Calculated properties

We ran LAK on r2SCAN geometries on a Ga atom (bonded to 4 O; 2.25 Å from the defect) at interstitial H (charge +1; as a hydroxyl; nearest metals Ga at 2.3 Å, Ga at 2.5 Å, Ga at 2.5 Å, Ga at 2.7 Å and Ga at 3.2 Å) in amorphous In-Ga-O with In:Ga = 1:5 (remark: such values missed their lab check; a learned potential made the glass) and found that its NQCC C_Q for Ga-71 is -23.1 MHz. When a Ga atom (bonded to 4 O; 3.39 Å from the defect) at interstitial H (charge -1; as H on metal; nearest metals Ga at 1.7 Å, In at 1.9 Å, Ga at 3.0 Å, Ga at 3.3 Å and In at 3.3 Å) in amorphous In-Ga-O with In:Ga = 1:2 is calculated with LAK on r2SCAN geometries (remark: such values missed their lab check; a learned potential made the glass; usually not the lowest form at this charge), the NQCC C_Q for Ga-71 is 18.1 MHz. When a Ga atom (neighbours O at 1.83, 1.83 and 1.88 Å; H at 1.62 and 2.17 Å; nearest metal Ga at 3.05 Å; 1.62 Å from the defect) at an O vacancy holding two H (charge 0; as two H on metals; the missing O was bonded to 3 Ga; nearest metals Ga at 1.7 Å, Ga at 1.9 Å, Ga at 2.3 Å, Ga at 3.3 Å and Ga at 3.4 Å) in amorphous Ga-Zn-O with Ga:Zn = 5:1 is calculated with HSE06 on r2SCAN geometries (remark: such values missed their lab check; a learned potential made the glass), the NQCC C_Q for Ga-71 is 19.1 MHz and the ηQ is 0.51. When a Ga atom (bonded to 5 O; 3.85 Å from the defect) at an O vacancy (charge 0; the missing O was bonded to 3 Ga; nearest metals Ga at 1.3 Å, Ga at 1.8 Å, Ga at 2.9 Å, Zn at 3.4 Å and Ga at 3.5 Å) in amorphous Ga-Zn oxide (Ga:Zn = 2:1) is calculated with LAK on r2SCAN geometries (remark: such values missed their lab check; a learned potential made the glass; includes a lasting rearrangement of the glass), the NQCC C_Q for Ga-71 is -10.9 MHz. We ran HSE06 on r2SCAN geometries on a Ga atom (neighbours O at 1.85, 1.87, 1.90 and 1.95 Å; nearest metal Ga at 2.85 Å; 2.15 Å from the defect) at an O vacancy (charge +2; the missing O was bonded to 3 Ga; nearest metals Ga at 2.1 Å, Ga at 2.1 Å, Ga at 2.2 Å, Ga at 3.1 Å and Ga at 3.1 Å) in amorphous Ga2O3 (remark: such values missed their lab check; a learned potential made the glass) and found that its NQCC C_Q for Ga-71 is 25.5 MHz and its ηQ is 0.26.